Calculated properties

Compound, System, Functional, Remark, Result
O interstitial in an amorphous In-Zn mixed oxide (In:Zn = 5:1 by moles of metal), "at a site where it rests at charge 0 as a peroxide ion, with O bonded to In at 2.31 Å, In at 2.36 Å, In at 2.42 Å, and O bonded to Zn at 2.06 Å, In at 2.20 Å, In at 2.39 Å, Fermi level at the conduction band minimum, against ½O2", HSE06 (relaxed in HSE06), "a learned potential made the glass; not checked against measurements, and a related check on crystals missed; one site in one model", formation energy (charge 0) 0.42 eV; formation energy (charge -2) -0.28 eV
Mo(CO)(NO) adsorbed on the Mo (110) facet, -, rev-vdW-DF2, this method missed its lab check, "formation energy (against Mo(s), CH4(g), H2O(g), NH3(g) and H2(g)) 1.64 eV"